First-principles data

1. Ti₂OF₅ [P3₂21]: HSE06 ε_∞ 4.14, index of refraction 2.03, double refraction 0.408, below-gap reflectance 0.116, electronic polarizability volume 13.7 Å³ per formula unit